Calculated properties

At the GGA-PBE level, the (11-20) surface of Al2PAs (R3m) (5.9 Å film) (remark: doubtful: it includes the strain energy of another functional's geometry) shows an E_surf of 0.8 J m-2.
According to GGA-PBE, the (001) surface of alpha-Sr2CrO4 (I4/mmm) (18.8 Å film) (remark: doubtful: it includes the strain energy of another functional's geometry) has an E_surf of 0.6 J m-2.
At the GGA-PBE level, the (010) surface plane of M'-type yttrium tantalate (11.1 Å thick film) shows an E_surf of 0.6 J m-2.
At the WC level, the (110) surface plane of Ti₂Ag (No. 139) (10.4 Å thick film) (remark: doubtful: it includes the strain energy of another functional's geometry) shows an E_surf of 2.0 J m-2.